Computed values

Compound	Space group	Method	L* value	CIE a*	b*	Chroma in the CIE L*a*b* colour space
Pt₇ZrGe₂	I4/mmm	r²SCAN	82	-3	2	3
Zn₁₇MgLa	R3m	r²SCAN	89	-1	-1	1